{"formula": "the reaction O2* → 2 O* on Rh(111) precovered with 1.9 (MeCp) per nm²", "case": "1.57 nm² cell", "xc": "harmonic transition-state theory on RPBE//rev-vdW-DF2", "log10 of the forward rate constant in s⁻¹ at 200 °C": 12.1, "log10 of the forward rate constant in s⁻¹ at 300 °C": 12.3, "log10 of the forward rate constant in s⁻¹ at 400 °C": 12.4, "log10 of the reverse rate constant in s⁻¹ at 300 °C, per site at unit coverages": -9.7}
{"formula": "hydroxylated anatase TiO2(001) with 4.7 terminal OH/nm²", "case": "reaction O-H* + Si2Cl6 → O-Si(SiCl3)Cl2* + HCl (first ligand exchange; SiCl3 = trichlorosilyl), surface supercell of 1.28 nm²", "xc": "HSE06-D3(BJ)//r²SCAN+rVV10", "remark": "r2SCAN+rVV10 missed its lab check on barriers; other bonds change too; the path ends above the lowest product, and the step's own rise may be far lower; the saddle may be that of another motion", "overall energy barrier including desorption (largest rise from any state to a later one) [eV]": 0.58}